DFT results

Crystal  Symmetry  Method  Result
C<sub>15</sub>H<sub>8</sub>FNO<sub>2</sub>  No. 2  r2SCAN+rVV10  number of electrons in occupied 2p states per C atom 2.6; centre of gravity of the occupied C 2p states with respect to the top of the valence band -5.31 eV; number of electrons in occupied 1s states per H atom 0.7; centre of gravity of the occupied H 1s states with respect to the top of the valence band -6.35 eV; number of electrons in occupied 2p states per O atom 4.4; centre of gravity of the occupied O 2p states with respect to the top of the valence band -4.56 eV
CoTi<sub>2</sub>  No. 227  r²SCAN  number of electrons in occupied 3d states per Ti atom 2.9; occupied Ti 3d band center relative to the Fermi level -1.75 eV; number of electrons in occupied 3d states per Co atom 7.9; occupied Co 3d band center relative to the Fermi level -2.16 eV